* Cd3HgSSe2Te (space group Cm, no. 8): LAK (remark: doubtful: it includes the strain energy of another functional's geometry) E_form -0.59 eV atom⁻¹
* Tl2ICl (space group Amm2), +1% biaxial strain in the (001) plane: rVV10 average volume per atom 36.3 Å3/atom
* Sb3GaAlAs5 (space group Cm): DFT-LDA E_form -0.02 eV atom⁻¹
* Hf2MoPd (space group Fm-3m, no. 225): HSE06 hybrid DFT (remark: doubtful: it includes the strain energy of another functional's geometry) E_form -0.43 eV atom⁻¹